Computed values

Q: What does r²SCAN give for a neutral La vacancy in LaRh4Ge2 (P42/mnm) (28-atom cell)?
A: The mean outward relaxation of the nearest neighbours around the defect is -0.048 Å and the largest displacement of a host atom is 0.389 Å.

Q: What does HSE give for a neutral B-on-Al antisite in GaAlBN3 (Cc) (36-atom cell)?
A: The mean outward relaxation of the nearest neighbours around the defect is -0.202 Å and the largest displacement of a host atom is 0.215 Å.

Q: What does r²SCAN give for a neutral vacancy on the N sublattice (V_N) in hexagonal chromium dinitride (CrN2) (P63/mmc) (cell size N_atoms = 54)?
A: The mean outward relaxation of the nearest neighbours around the defect is -0.036 Å and the largest displacement of a host atom is 0.050 Å.

Task: estimate the r²SCAN result for a neutral Ba vacancy in Ba3Ca3As2P4 (P-62m) (36-atom cell).
Answer: mean outward relaxation of the nearest neighbours around the defect 0.083 Å and largest displacement of a host atom 0.160 Å

Task: estimate the HSE06+D3 result for a neutral Te vacancy (3-fold site) in Sb4SSe3Te2 (Cm) (30-atom cell).
Answer: mean outward relaxation of the nearest neighbours around the defect -0.188 Å and largest displacement of a host atom 0.434 Å

Task: estimate the r²SCAN result for a neutral vacancy on the Sb sublattice (V_Sb) in tetragonal YPd4Sb2 (P42/mnm) (cell size N_atoms = 28).
Answer: mean outward relaxation of the nearest neighbours around the defect -0.102 Å and largest displacement of a host atom 1.468 Å

Q: What does r²SCAN give for a neutral Zn-on-Ti antisite in TiCu3Zn4 (P4/mmm) (32-atom cell)?
A: The mean outward relaxation of the nearest neighbours around the defect is -0.014 Å and the largest displacement of a host atom is 0.054 Å.

Q: What does r²SCAN give for a neutral vacancy on the Ge sublattice (V_Ge) in triclinic ordered Y3GeSe1.5S0.5 (P-1) (cell size N_atoms = 36)?
A: The mean outward relaxation of the nearest neighbours around the defect is 0.051 Å and the largest displacement of a host atom is 0.073 Å.

Q: What does r²SCAN give for a neutral F vacancy in Rb2OsF6 (Fm-3m) (36-atom cell)?
A: The mean outward relaxation of the nearest neighbours around the defect is -0.213 Å and the largest displacement of a host atom is 0.213 Å.

Q: What does r²SCAN give for a neutral vacancy on the K sublattice (V_K) (site 2 of 2) in trigonal K3TiNb2O9 (P-3m1) (cell size N_atoms = 30)?
A: The mean outward relaxation of the nearest neighbours around the defect is 0.011 Å and the largest displacement of a host atom is 0.163 Å.

Q: What does r²SCAN give for neutral antisite Mg on the Si sublattice (Mg_Si) (site 1 of 2) in orthorhombic magnesium metasilicate (MgSiO3) (Imm2) (cell size N_atoms = 30)?
A: The mean outward relaxation of the nearest neighbours around the defect is 0.158 Å and the largest displacement of a host atom is 0.221 Å.

Task: estimate the r²SCAN result for a neutral vacancy on the N sublattice (V_N) (site 3 of 3) in tetragonal Hf3Zr2C2N3 (I4mm) (cell size N_atoms = 50).
Answer: mean outward relaxation of the nearest neighbours around the defect 0.069 Å and largest displacement of a host atom 0.104 Å

Q: What does r²SCAN give for a neutral Ca vacancy (next to 12 Ag, 3 Ca and 1 Ga) in Ca3Ag8Ga (Cm) (36-atom cell)?
A: The mean outward relaxation of the nearest neighbours around the defect is -0.122 Å and the largest displacement of a host atom is 1.286 Å.

Task: estimate the r²SCAN result for a neutral vacancy on the Co sublattice (V_Co) (14-fold site) in tetragonal FeCo4Ga3 (P4/mmm) (cell size N_atoms = 32) (remark: doubtful).
Answer: mean outward relaxation of the nearest neighbours around the defect -0.032 Å and largest displacement of a host atom 0.066 Å

Q: What does r²SCAN give for a neutral vacancy on the Pb sublattice (V_Pb) in cubic TiPdPb (F-43m) (cell size N_atoms = 24)?
A: The mean outward relaxation of the nearest neighbours around the defect is -0.895 Å and the largest displacement of a host atom is 0.895 Å.

Task: estimate the r²SCAN result for a neutral vacancy on the Rh sublattice (V_Rh) in orthorhombic LaRhGe2 (Cmcm) (cell size N_atoms = 32).
Answer: mean outward relaxation of the nearest neighbours around the defect 0.003 Å and largest displacement of a host atom 0.074 Å

Q: What does r²SCAN give for a neutral Ga vacancy (site 1 of 4) in La2NiGa10 (I4/mmm) (26-atom cell)?
A: The mean outward relaxation of the nearest neighbours around the defect is -0.162 Å and the largest displacement of a host atom is 0.163 Å.

Task: estimate the r²SCAN result for neutral antisite Ba on the Ca sublattice (Ba_Ca) in cubic ordered Ba0.5Ca0.5Mg0.5Zn0.5 (F-43m) (cell size N_atoms = 32).
Answer: mean outward relaxation of the nearest neighbours around the defect 0.133 Å and largest displacement of a host atom 0.134 Å

Q: What does r²SCAN give for a neutral vacancy on the Y sublattice (V_Y) (next to 8 Cu and 4 Si) in orthorhombic Y2Cu3Si (Fmmm) (cell size N_atoms = 36)?
A: The mean outward relaxation of the nearest neighbours around the defect is -0.046 Å and the largest displacement of a host atom is 0.104 Å.

Q: What does HSE give for neutral antisite Si on the Ge sublattice (Si_Ge) (site 5 of 7) in monoclinic Ge7Si5 (Pm) (cell size N_atoms = 24)?
A: The mean outward relaxation of the nearest neighbours around the defect is -0.033 Å and the largest displacement of a host atom is 0.038 Å.

Task: estimate the r²SCAN result for neutral antisite As on the Ni sublattice (As_Ni) (site 1 of 2) in triclinic Zr2TiPd2Ni2As4 (P1) (cell size N_atoms = 33).
Answer: mean outward relaxation of the nearest neighbours around the defect 0.154 Å and largest displacement of a host atom 0.586 Å

Q: What does r²SCAN give for a neutral vacancy on the Pd sublattice (V_Pd) in tetragonal Ca3Pd4Al4 (I-42m) (cell size N_atoms = 33)?
A: The mean outward relaxation of the nearest neighbours around the defect is -0.464 Å and the largest displacement of a host atom is 1.603 Å.

Q: What does r²SCAN give for a neutral Rh vacancy in CrIr2Rh (I-4m2) (32-atom cell)?
A: The mean outward relaxation of the nearest neighbours around the defect is -0.026 Å and the largest displacement of a host atom is 0.045 Å.

Q: What does r²SCAN give for neutral antisite Al on the P sublattice (Al_P) in NiAs-type aluminum phosphide (cell size N_atoms = 72)?
A: The mean outward relaxation of the nearest neighbours around the defect is 0.186 Å and the largest displacement of a host atom is 0.205 Å.

Task: estimate the r²SCAN result for a neutral vacancy on the Ta sublattice (V_Ta) (next to 3 Ag, 9 Co and 4 Ta) in rhombohedral Ta4Co7Ag (R-3m) (cell size N_atoms = 36).
Answer: mean outward relaxation of the nearest neighbours around the defect -0.012 Å and largest displacement of a host atom 0.236 Å

Q: What does r²SCAN give for neutral antisite Sb on the Au sublattice (Sb_Au) in tetragonal La2AuSb4 (P-4m2) (cell size N_atoms = 28)?
A: The mean outward relaxation of the nearest neighbours around the defect is 0.155 Å and the largest displacement of a host atom is 0.255 Å.

Task: estimate the r²SCAN result for a neutral Fe vacancy (site 3 of 4) in Hf3Fe8Ga (Cm) (36-atom cell).
Answer: mean outward relaxation of the nearest neighbours around the defect -0.060 Å and largest displacement of a host atom 0.117 Å

Q: What does r²SCAN give for a neutral vacancy on the Sn sublattice (V_Sn) (site 1 of 3) in hexagonal TiFe6Sn6 (P6/mmm) (cell size N_atoms = 39) (remark: not the ground state)?
A: The mean outward relaxation of the nearest neighbours around the defect is 0.013 Å and the largest displacement of a host atom is 0.293 Å.

Q: What does r²SCAN give for a neutral vacancy on the La sublattice (V_La) in hexagonal LaAg3Zn2 (P6/mmm) (cell size N_atoms = 36)?
A: The mean outward relaxation of the nearest neighbours around the defect is -0.048 Å and the largest displacement of a host atom is 0.316 Å.

Q: What does rVV10 give for neutral antisite Ga on the I sublattice (Ga_I) (2-fold site) in monoclinic gallium diiodide (GaI2) (C2/m) (cell size N_atoms = 24)?
A: The mean outward relaxation of the nearest neighbours around the defect is -0.309 Å and the largest displacement of a host atom is 0.996 Å.

Q: What does GGA-PBEsol give for a neutral vacancy on the Co sublattice (V_Co) (next to 6 Co, 2 Fe, 2 Mn and 2 Pt) in tetragonal MnFe3Co3Pt (P4mm) (cell size N_atoms = 32) (remark: not the ground state)?
A: The mean outward relaxation of the nearest neighbours around the defect is -0.029 Å and the largest displacement of a host atom is 0.083 Å.

Task: estimate the r²SCAN result for a neutral Al vacancy in Hf2Cr3Al (R-3m) (24-atom cell).
Answer: mean outward relaxation of the nearest neighbours around the defect -0.014 Å and largest displacement of a host atom 0.066 Å